Calculated properties

## methylated amorphous SiO2 (a model of SiOCH), with 2.8 Si-CH3 and 1.4 OH per nm², reaction O-[C3H9Si]* + Ru(acac)2(CO)2 → O-Ru(acac)(CO)2* + [C3H9Si]acac (Ru(acac)2(CO)2 = bis(acetylacetonato)dicarbonylruthenium) at a full inhibitor layer of (dimethylamino)trimethylsilane (bound by SiMe3(NMe2) + H* → SiC3H9* + C2H7N; 0.7 per nm²), 1.45 nm² cell, gas at 10 Pa
transition-state theory on rev-vdW-DF2//r2SCAN+rVV10 results
remark: not checked against measurements; one patch of a glass that a learned potential made; the slab may have a lower form; with estimated vibrations
log10 of the rate constant from the adsorbed state in s⁻¹ at 250 °C: -21.5